Within r2SCAN, Si$_{\mathrm{Ge}}$ (site 4 of 5) in C1 Ge5 [P-3m1] (1 in 40) is found to have a lattice constant a of 3.778 Å, a lattice constant c of 18.56 Å, a mean distance from the doped site to its 4 nearest neighbours of 2.350 Å and a change in volume per atom of -0.308 %. La2Ag4AlCdIn2 [P4mm] was studied in r2SCAN, where its formation energy equals -0.33 eV/atom. Al4 Ba2 Ga3 Mg1 [P-4m2] was studied in TASK, where its density of states within about 0.4 eV of the Fermi level equals 0.207 states/eV per atom. Within EV93, Pb4 S2 Se3 Sn2 Te1 [Amm2] is found to have a mean electron effective mass of 1.58 m_e.